Simulation summary

* initially bare Nb(110), after adsorbing 6.5 Br per nm², 0.92 nm² cell: rev-vdW-DF2//r²SCAN+rVV10 (remark: r2SCAN+rVV10 missed its lab check on level shifts) work function 4.20 eV, change in work function from the unmodified surface -0.52 eV
* initially bare CoSi2(111), ending in a Si-Co-Si trilayer, after adsorbing 12.8 Cl per nm², reaction Cl(g) → Cl(surface), 1.10 nm² cell: RPBE//r²SCAN+rVV10 (remark: not checked against measurements; a rebuilt layer, which a real surface needn't reach) mean reaction energy (from zero up to this coverage) -2.68 eV
* amorphous SiBCN with 8% H (modelled as Si28B24N54C8H10), reaction B-N + HBr → B-Br + H-N of one molecule with one B-N bond, at one 1.45 Å bond picked for a low transition state, with the attacked B bonded to 3 N, and the leaving N to 1 H and 2 B at angles of 104° and 118° to the bond: r²SCAN+rVV10 (remark: the glass is a bond-switching model; this glass's gap and easiest reactions may be those of defects) calculated gap of the cell at Γ (before the molecule comes) 2.67 eV
* clean (001)-oriented C54 TiSi2 surface, surface Si atom (bonded to 2 Si and 4 Ti, and to Ge of the adsorbate; level with the adsorbate-free surface's top heavy atom; one of 2 alike) beside reacted GeCl4 (split into Ge (on Si) and 4 × Cl (on Ti)), coverage 0.64 per nm²: RPBE ΔSCF on r²SCAN+rVV10 geometries (remark: its lab check passed, but had no case like this; the thin slab distorts; the surface is metastable, as it has a lower form; other products may be lower) core-level Si 2p3/2 binding energy (from the Fermi level, calibrated to one measured line) 99.30 eV, core-level Si 2p3/2 binding-energy shift (relative to the substrate's own line) 0.22 eV
* O vacancy decorated with 2 F atoms near the amorphous HfO2/amorphous SiO2 interface, 0.8 Å into the amorphous SiO2 from interface 1: DFT-r2SCAN (remark: one site in one model; not checked against measurements) binding energy (positive if bound) relative to 2 free F atoms (charge 0 before and after) 9.49 eV, binding energy (positive if bound) relative to 2 free F atoms (Fermi level at mid-gap of amorphous HfO2) 9.49 eV, binding energy (positive if bound) relative to 2 free F atoms (Fermi level at the CBM of amorphous HfO2) 9.49 eV
* ZrN in Fm-3m, cubic, bound He–vacancy pair, with the vacancy on the Zr site,: PBEsol on rescaled r²SCAN geometries (remark: not checked against measurements) log10 of the vacancies per host atom needed to trap half of the He (100 °C) -46.0, log10 of the vacancies per host atom needed to trap half of the He (400 °C) -25.7, log10 of the vacancies per host atom needed to trap half of the He (800 °C) -16.3
* amorphous HfO2 with 6.7 OH per nm², band of the Hf-O stretch of O bonded to two Hf (mixed with the Hf-O stretch of OH bonded to two Hf; one mode per cell) at the reacting site before the step O-H* + O-HfCl3* → (O)2HfCl2* + HCl (earlier: HfCl4 binds at O-H and loses Cl as HCl), 1.2 nm² cell: r²SCAN+rVV10 (remark: such values missed their lab check in r2SCAN+rVV10; one small patch, and a learned potential made the glass; less sure, as it couples to atoms that were held) harmonic wavenumber 442 cm-1, harmonic wavenumber with D in place of H 438 cm-1
* O interstitial near the amorphous HfO2/amorphous InGaZn4O7 interface, 2.4 Å into the amorphous HfO2 from interface 1, bonded to 3 Hf + 1 O at charge +2, bonded to 4 Hf at charge -2: DFT-HSE06 (remark: one site in one model; one charge is only metastable; includes a wider rearrangement of the stack; the defect moves or rebonds away from this site; not converged with the cell's size; this method missed its lab check) transition level above valence band of amorphous InGaZn4O7 (0/-1) 2.95 eV, transition level below conduction band of amorphous InGaZn4O7 (0/-1) -0.48 eV, transition level above valence band of amorphous HfO2 (0/-1) 2.77 eV, transition level below conduction band of amorphous HfO2 (0/-1) 2.78 eV
* gas-phase dissociative ionization e⁻ + TiF2(NMe2)2 → TiF2(NMe2) + NMe2⁺ (rearranged) + 2 e⁻: r²SCAN-D4//ωB97X-D3(BJ) (remark: not checked against measurements) thermochemical threshold energy at 0 K 9.18 eV
* hydroxylated (101) face of α-cristobalite SiO2 with 4.9 OH nm⁻² present as single silanols, band of the torsion of OH bonded to Hf (one mode per cell) at the reacting site after the step O-HfCl(OH)2* + H2O → O-Hf(OH)3* + HCl (earlier: HfCl4 binds at O-H and loses Cl as HCl, then H2O replaces the grafted group's Cl with OH, releasing HCl (twice)), 1.6 nm² cell: rev-vdW-DF2 (remark: not checked against measurements; the product may have lower forms; less sure, as it couples to atoms that were held) infrared intensity (per cell, field normal to the surface) 21 km/mol
* gaseous RhF2Cl, name: chlorodifluororhodium: binary-encounter-Bethe (BEB) theory on G0W0 levels//ωB97X-D3(BJ) (remark: not checked against measurements) peak total electron-impact ionization cross section 10.7 Å², electron energy at the peak of the ionization cross section 92 eV
* amorphous 1:4:1 indium-gallium-zinc oxide, O atom (bonded to 3 In and 1 Ga; 3.62 Å from the defect) at an O vacancy (charge 0; the missing O was bonded to 1 In, 2 Ga and 1 Zn; nearest metals Ga at 1.5 Å, Zn at 1.8 Å, In at 2.3 Å, Ga at 2.8 Å and Zn at 3.1 Å): LAK on r²SCAN geometries (remark: such values missed their lab check; a learned potential made the glass) quadrupole coupling C_Q of ¹⁷O 3.16 MHz
* oxidation of the Ge–Si bond in Ge(OH)3-SiH3 (a cluster model of SiGe) by aqueous H2O2 in the presence of NH3, 3 further explicit waters, etchant at 1 mol/L, its parts already together, multistep oxidation: r²SCAN-D4/SMD//B3LYP-D4 (remark: this method missed its lab check) Gibbs energy of the reactant complex relative to the separated reactants (25 °C) 12.2 kJ/mol, Gibbs energy of the first transition state relative to the separated reactants (Si-O forms, 25 °C) 32.5 kJ/mol, Gibbs energy of the first intermediate relative to the separated reactants (with the bond whole, 25 °C) 14.6 kJ/mol, Gibbs energy of the second intermediate relative to the separated reactants (with the bond broken and nothing in its place, 25 °C) -25.1 kJ/mol, Gibbs energy of the third transition state relative to the separated reactants (Ge-O forms, O-O breaks and 2 H transfers, 25 °C) -5.0 kJ/mol, Gibbs energy of the product complex relative to the separated reactants (25 °C) -433.7 kJ/mol
* alpha-Al2O3 in R-3c, F on O's site next to Zr on Al's site, charge -1, spin 1/2, about C1 symmetry, nucleus: Zr with 5 O at 2.06 to 2.37 Å and 1 F at 2.11 Å, part of the defect and with the most spin: DD-PBE0 on HSE06 geometries (remark: hardly checked against measurements for such a metal; the orbital term is left out, and may be large; the isotropic part lacks core polarization) axial ⁹¹Zr hyperfine coupling b (A∥ = a + 2b) 22.4 MHz
* amorphous gallium zinc oxide with an atomic Ga:Zn ratio of 1:1, O atom (bonded to 1 Ga and 3 Zn; 3.95 Å from the defect) at interstitial H (charge +1; as a hydroxyl; nearest metals Zn at 2.2 Å, Zn at 2.5 Å, Ga at 2.7 Å, Zn at 2.7 Å and Ga at 2.8 Å): HSE06 on r²SCAN geometries (remark: such values missed their lab check; a learned potential made the glass; includes a lasting rearrangement of the glass) quadrupole coupling C_Q of ¹⁷O -4.11 MHz
* amorphous SiOCN with 11% H (modelled as Si40O40N18C10H14), reaction Si-C + CH3OH → Si-OCH3 + H-C of one molecule with one Si-C bond, at one 1.86 Å bond picked as typical, with the attacked Si bonded to 2 O, 1 N and 1 C, and the leaving C to 2 H and 2 Si at angles of 109°, 110° and 112° to the bond: transition-state theory on r²SCAN+rVV10 (remark: not checked against measurements; the glass is a bond-switching model; no tunnelling or back reaction) log10 of the prefactor in s⁻¹ (including the zero-point term, 25 °C) 13.8, log10 of the rate constant in s⁻¹ (once the molecule is beside the bond, 400 °C) -10.2, log10 of the rate per bond in s⁻¹ (in equilibrium with the gas at 1 bar, 400 °C) -12.2, log10 of the prefactor in s⁻¹ (including the zero-point term, 400 °C) 12.6, log10 of the rate constant in s⁻¹ (once the molecule is beside the bond, 900 °C) -0.8, log10 of the rate per bond in s⁻¹ (in equilibrium with the gas at 1 bar, 900 °C) -4.9
* SiH2I2* scission to SiH2I* + I* on Si-terminated IrSi (011) (axis convention b < a < c) precovered by 8.9 Cl nm⁻², 1.57 nm² cell: harmonic transition-state theory on RPBE//rev-vdW-DF2 (remark: it may split as it lands; DFT didn't follow the whole path; the reactant is unbound in this method, so this means little) log10 of the forward rate constant in s⁻¹ (200 °C) -11.5, log10 of the forward rate constant in s⁻¹ (300 °C) -7.5, log10 of the forward rate constant in s⁻¹ (400 °C) -4.6
* bare (110) surface of In0.5Ga0.5As, etch step *AsH + HF(g) → F (on 1 Ga) + *AsH-H (HF splitting its H-F bond; once the site has reacted with 1 HF), 1.46 nm² cell: rev-vdW-DF2//r²SCAN+rVV10 (remark: not checked against measurements; a lower path may exist; the alloy is an ordered stand-in) activation barrier (from the adsorbed state) 1.33 eV, transition-state energy (relative to the separated reactants) 0.37 eV, reverse barrier 0.33 eV
* near-interface O vacancy in Al2O3/Si(001), 0.5 Å into the amorphous Al2O3 from interface 2, the lower (001) face of Si against Al2O3, at a site bonded to 1 Al + 1 Si: HISS (remark: one site in one model; one charge is only metastable; includes a wider rearrangement of the stack; the same calculation in HSE06 missed its lab check) transition level above valence band of Si (+1/0) -0.76 eV
* hydroxylated wurtzite ZnO(10-10), with 3.0 terminal OH, 3.0 bridging OH and 3.0 H2O per nm², surface Zn atom (bonded to 3 O, and to Cl of the adsorbate; 1.6 Å below the adsorbate-free surface's top heavy atom) beside reacted SiMe3Cl (split into C3H10OSi (with OH from the slab, with no bond to the surface) and Cl (on Zn)), coverage 0.75 per nm²: r²SCAN+rVV10 (remark: other products may be lower) shortest bond length Zn-O 1.95 Å, longest bond length Zn-O 2.01 Å, bond length Zn-Cl (to the adsorbate) 2.24 Å
* otherwise adsorbate-free GaP(110), reaction AsH3(g) + CH3* → AsH2* + CH4(g) (exchange with a surface group; the molecule's H atom bonds to the surface group's C atom, and the rest of the molecule stays on the surface) at a surface Ga atom, a neighbouring P bears H, 1.25 nm² cell: HSE06-D3(BJ)//r²SCAN+rVV10 (remark: not checked against measurements) adsorption energy before reaction (negative if bound) -0.99 eV, reaction energy (from the separated reactants to the separated products) -0.99 eV, reaction energy (from the separated reactants to the adsorbed products, before desorption) -1.27 eV, desorption energy of the gaseous product 0.28 eV
* amorphous gallium zinc oxide with an atomic Ga:Zn ratio of 1:2, O atom (bonded to 1 Ga and 3 Zn; 2.95 Å from the defect) at an O vacancy holding one H (charge +1; as H on metal; the missing O was bonded to 1 Ga and 2 Zn; nearest metals Ga at 1.7 Å, Zn at 1.9 Å, Zn at 3.3 Å, Zn at 3.3 Å and Ga at 3.3 Å): DFT-r2SCAN (remark: such values missed their lab check; a learned potential made the glass) quadrupole coupling C_Q of ¹⁷O 2.53 MHz, field-gradient asymmetry η 0.80
* amorphous indium gallium oxide with an atomic In:Ga ratio of 3:1, O atom (bonded to 3 In and 1 Ga; to 2 In and 1 Ga without the defect; 3.54 Å from the defect) at interstitial H (charge +1; as a hydroxyl; nearest metals Ga at 2.5 Å, In at 2.5 Å, Ga at 2.7 Å, In at 2.7 Å and Ga at 3.0 Å): DFT-r2SCAN (remark: such values missed their lab check; a learned potential made the glass; includes a lasting rearrangement of the glass; the sign means little, as η is near 1) quadrupole coupling C_Q of ¹⁷O -2.97 MHz, field-gradient asymmetry η 0.91
* diamond cubic Si in Fd-3m, cubic, Se_Si–H_i pair, charge 0, spin 1/2, about C3v symmetry, nucleus: Si with 4 Si at 2.35 to 2.36 Å, 5.84 Å from the atom with the most spin, mean of 3 alike: DFT-HSE06 (remark: the cell is far too small for this state; the isotropic part lacks core polarization) principal ²⁹Si hyperfine value (smallest in size) -18.6 MHz, principal ²⁹Si hyperfine value (middle in size) -18.7 MHz, principal ²⁹Si hyperfine value (largest in size) -19.6 MHz
* (0001) surface of β-Si3N4 bearing 6.0 NH2 and 6.0 NH per square nanometer, band of the symmetric N-H stretch of weakly hydrogen-bonded NH2 bonded to Si (one mode per cell) at the reacting site before the step N-H* + B2H6 → N-B2H5* + H2, 1.5 nm² cell: DFT-PBEsol mean length of the stretching bonds 1.023 Å
* WSe2, Se recoil, 2H polytype, bonded to 3 W, 150-atom cell at 0 K, at r2SCAN+rVV10's lattice, kicked along [-0.18 -0.82 1 0.12], 50° from pointing at a bonded neighbour, on a line that passes 0.8 Å from the W atom 4.1 Å ahead, one trajectory after a recoil of 51.4 eV: DFT-r2SCAN (remark: not checked against measurements) energy stored in the relaxed damage 6.88 eV
* Zr interstitial in a-Ta40W35Si25, relaxed from the largest voids, mean over sites: RPBE on r²SCAN geometries (remark: not checked against measurements; a learned potential made the glass; the glass settled further at some sites) solution energy (against bulk Zr) 1.26 eV
* amorphous In-Zn oxide (In:Zn = 1:5), O atom (bonded to 4 Zn; 3.19 Å from the defect) at interstitial H (charge -1; as a hydroxyl; nearest metals Zn at 2.4 Å, Zn at 2.4 Å, Zn at 2.6 Å, Zn at 2.8 Å and In at 2.9 Å): DFT-r2SCAN (remark: not checked against measurements; a learned potential made the glass; it may ionize in a larger cell; metals trap two of the electrons, and in HSE06 such forms are almost never as stable as charge +1; without the cell's charged background, about 0.2 eV higher per unit of positive charge; with the core hole its sign may differ) initial-state O 1s binding-energy shift (relative to its element's mean in the defect-free film) 0.03 eV, initial-state O 1s binding-energy shift (relative to the same atom without the defect) -0.03 eV
* monoclinic (P21/c) HfO2 with Sc on 9.38% of the cation sites and V on 9.38% of the cation sites, stress-free, one quasi-random Hf26Sc3V3O64 cell: r²SCAN+rVV10 effective coordination number of Sc 6.1, mean bond length of Sc 2.124 Å, effective coordination number of Hf 6.5, mean bond length of Hf 2.115 Å, effective coordination number of V 4.5, mean bond length of V 1.828 Å
* InF3 (01-12) surface, ligand transfer F* + SiHCl(CH3)2 → H* + SiFCl(CH3)2, which hands H to a top In atom (originally bonded to 6 F), 1.17 nm² cell: HSE06-D3(BJ)//r²SCAN+rVV10 (remark: not checked against measurements) adsorption energy before reaction (negative if bound) -0.45 eV
* near-interface oxygen interstitial in a-HfO2/ML-MoS2, 0.4 Å into the monolayer MoS2 from interface 1, bonded to 3 Hf at charge +1, bonded to 3 Hf at charge -2: HISS (remark: one site in one model; one charge is only metastable; the glass itself may hold the carrier; includes a wider rearrangement of the stack; the defect moves or rebonds away from this site; not converged with the cell's size; its depth differs with its charge; the same calculation in HSE06 missed its lab check) transition level above valence band of monolayer MoS2 (+1/0) -0.53 eV
* bare AlN(10-10) surface, C atom (bonded to O and W; C-O 1.21 Å, C-W 1.95 Å; one of 2 alike) of intact adsorbed W(CO)6, coverage 1.08 per nm²: r²SCAN ΔSCF on r²SCAN+rVV10 geometries (remark: its lab check passed, but had no case like this; at best metastable, as a reacted form is lower; a bond of the surface opens; less sure, as electrons probably drifted into a level that the hole pulls down) core-level C 1s binding energy (from the vacuum level of the adsorbate-free surface, calibrated to one measured line) 290.65 eV